Simulation summary

formula; symmetry; system; theory; remark; result
Pt₃Si₄(203̄); C2/m; -; DFT (r2SCAN); -; workfunction 4.78 eV
InAl₂N₃; Cmc2₁; -; DFT (r2SCAN); -; formation energy per atom -1.11 eV per atom
SrSc2F8; C2/m; -; a fit to the RPA's screening (on r2SCAN's bands); -; inverse screening length μ 1.51 Å⁻¹
Sn₂Sb₂Te₅; P3̄m1; -; r2SCAN's bands fitted to HSE06's (with spin-orbit coupling); -; electronic band gap used (HSE06 hybrid functional, spin-orbit effects included) 0.39 eV
Y₂Ni₂Ga; Immm; -; DFT (r2SCAN); -; net magnetic moment μ 0.00 μB per atom
SrRhP; P2₁3; -; G₀W₀@r2SCAN; -; "inelastic lifetime τ of 2 eV electrons in the G0W0 approximation 8.4 fs; electron λ_inel (2 eV, G₀W₀) 2.1 nm; electron λ_inel (5 eV, G₀W₀) 0.7 nm; G0W0 quasiparticle lifetime of holes 2 eV below the Fermi level 6.3 fs; hole λ_inel (2 eV, G₀W₀) 0.6 nm"
Rh₄GaGe₃; R3; -; r2SCAN+rVV10; -; "calculated density 10.29 g/cm³; energy relative to competing phases 51 meV/atom; cohesive energy (E_coh) 5.38 eV per atom; density of states at the Fermi level 0.61 per eV per atom"
langbeinite-type K₂Mg₂Be₃F₁₂; -; -; DFT (r2SCAN); -; "calculated density 2.65 g/cm³; energy relative to competing phases 1 meV/atom; cohesive energy (E_coh) 4.98 eV per atom"
monoclinic NiWO₄; -; -; HSE06, on the structure from r2SCAN+U; -; high-frequency dielectric constant (HSE06) 4.94
Hf4WN4; I4/m; (001) surface; DFT (r2SCAN); -; E_surf 1.87 J/m²
FeTi₂O₅; Cmcm; element: Fe; PBEsol+U+V (U and V by linear response); -; maximum local magnetic moment (PBEsol+U+V) 3.38 Bohr magnetons
ScAlCO; P6₃mc; -; DFT (r2SCAN); -; "ion-clamped dielectric constant 7.02; minimum optical phonon frequency at q = 0 128 1/cm; highest zone-centre phonon wavenumber with the longitudinal-optical (LO) correction 829 1/cm"
MgFeGaO₄(121); Imma; -; DFT (r2SCAN); may be polar; E_surf 1.50 J/m²
Mg2Ge3O8; P63mc; -; G0W0 with spin-orbit coupling; -; calculated band-gap energy 5.78 eV
Sr₄Zn₃Ge; C2/m; -; DFT (r2SCAN); -; "calculated density 4.18 g/cm³; energy relative to competing phases 33 meV/atom; cohesive energy (E_coh) 2.28 eV per atom; density of states at the Fermi level 0.56 per eV per atom"
HfW7; P4/mmm; -; DFT (r2SCAN); -; "electron–phonon coupling constant times mean square phonon energy in r2SCAN 79 meV²; r2SCAN logarithmically averaged phonon energy ħω_log 18.1 meV"
Sr₃WO₆; P2₁/c; -; r2SCANh; -; "calculated direct band gap 4.55 eV; calculated band-gap energy (incl. SOC) 4.31 eV; calculated density 6.15 g/cm³; energy relative to competing phases 6 meV/atom"
SmCuIn₂; I4/mmm; -; DFT (r2SCAN); 4f moments left out; net magnetic moment μ 0.00 μB per atom
FeB-type TiB(210); -; -; DFT (r2SCAN); -; E_surf 2.88 J/m²
Ti₃Si(130); P4₂/n; -; DFT-PBEsol; -; workfunction 3.94 eV
TaFe₄Ir; F4̄3m; -; DFT (r2SCAN); -; net magnetic moment μ 1.65 μB per atom
AgSe₆Br₂; P1̄; -; HSE06+D3; -; "4-phonon scattering normalised by total scattering for heat-transporting modes at 300 K (phonon Boltzmann equation, HSE06 hybrid DFT) 18.5 %; phonon mean-free-path at a normalised accumulated thermal conductivity of 0.5 at 300 K (Peierls–Boltzmann equation, HSE06) 7.9 nm"
TaMoTe4; Pmn21; -; optB86b-vdW; -; formation energy per atom -0.30 eV per atom
ordered CuIn₀.₅Al₀.₅S₂; I4̄; -; hybrid DFT (HSE06); -; calculated direct band gap 2.07 eV